According to r²SCAN, vacant O site in amorphous In–Mg oxide (In:Mg = 5:1) (Fermi energy at E_C, chemical potential set by ½O2) (remark: a learned potential made the glass; not checked against measurements; some of its traps are shallow in r2SCAN, and may ionise in a larger cell) has a standard deviation over sites of the formation energy (charge 0) of 0.42 eV. According to HISS, interstitial oxygen in amorphous indium gallium zinc oxide (In:Ga:Zn = 2:1:1) (Fermi energy at E_C, chemical potential set by ½O2) (remark: a learned potential made the glass; not checked against measurements, and a related check on crystals missed) has a standard deviation over sites of the formation energy (charge -2) of 0.33 eV.